Computed values

At the r²SCAN+rVV10 level, polar orthorhombic ZrO2 with Ce substituting for 6.25% of the cations (clamped to the polar phase's (111) plane at 0% biaxial strain, in its own lowest orientation, one quasi-random Zr30Ce2O64 cell) shows an effective coordination number of cerium of 6.7, a mean Ce bond length of 2.266 angstrom, an effective coordination number of zirconium of 6.7, a mean Zr bond length of 2.149 angstrom, an effective coordination number of oxygen of 3.4 and a mean O bond length of 2.153 angstrom.